First-principles data

DFT-HSE06 predicts that a (11-20) slab of LaAuGe [P-6m2, hexagonal] (t_film = 4.4 Å) has a vacuum work function of 3.48 eV. DFT-r2SCAN predicts that a (110) slab of ScHfN2 [P4/mmm, tetragonal] (t_film = 9.0 Å) (remark: doubtful) has a vacuum work function of 1.93 eV. DFT-r2SCAN gives the (11-20) surface of LaPdAuAg [R3m] (6.9 Å film) a vacuum work function of 3.79 eV. DFT-PBEsol gives the (100) surface of Ca3Pd2Au7 [C2/m] (9.0 Å film) a vacuum work function of 4.01 eV.